{"formula": "Nb₂AuSn", "sg": "P4/mmm, No. 123", "xc": "r²SCAN", "formation enthalpy [eV atom⁻¹]": -0.2}